Calculated properties

1. Cu(111) substrate under thermal ALD cycles of [Cu(Me-amd)]2 followed by Si₂H₆, doses: 10 Pa for 2 s then 100 Pa for 10 s, with 5 s purges, Me-amd: N,N'-dimethylacetamidinate: a mean-field microkinetic model on r2SCAN+rVV10//rev-vdW-DF2 (worse than guessing on published processes) (remark: this model missed its lab check; the precursor already loosens a ligand as it lands; the model has no sink for the precursor's carbon, so any that stays limits growth; unlimited, CVD-like growth from an endless supply of gas, with solid Si favoured) net per-cycle Cu growth at 100 °C 1.7 atoms/nm², net per-cycle Cu growth at 200 °C 75 atoms/nm²